formula  case  theory  remark  result
gaseous W(CO)5(PH3)  name: pentacarbonyl(phosphine)tungsten  r2SCAN-D4//ωB97X-D3(BJ)  not checked against measurements; the ion is at best metastable  AEA 0.85 eV; VDE (anion) 0.84 eV
gaseous SnH2Me2  name: dihydridodimethyltin  B2GP-PLYP-D3(BJ)//ωB97X-D3(BJ)  not checked against measurements; the ion is at best metastable  AEA -0.76 eV; VDE (anion) 0.60 eV
gaseous Ga(allyl)  name: (allyl)gallium  CCSD(T)//ωB97X-D3(BJ)  not checked against measurements; more diffuse functions might bind the anion more; the ion is at best metastable  AEA (anion rearranges) 0.01 eV; vertical photodetachment energy of the anion in its rearranged form 0.12 eV
gaseous SiEtF3  name: ethyltrifluorosilane  r2SCAN-D4//ωB97X-D3(BJ)  this method's mean absolute error is over its lab check's limit; the ion is at best metastable; a dipole-bound anion wouldn't show in this basis  AEA -0.76 eV